DFT results

| formula | case | theory | remark | relaxation volume of the defect with charge +3, electron chemical potential at the VBM [Å³] | relaxation volume in charge state +3 with the Fermi level at the conduction band minimum [Å³] | formation energy shift per percent of tensile biaxial (001) strain, q = +3, at EF = EV [meV/%] | formation energy change per unit tensile strain under [100] uniaxial stress, q = +3, EF at the valence band maximum [meV/%] |
|---|---|---|---|---|---|---|---|
| α-Al2O3 | Ta in an interstitial position (Ta(i)), most stable geometry for each charge state | r2SCAN meta-GGA | not checked against measurements | 26.4 | 50.3 | -314 | -111 |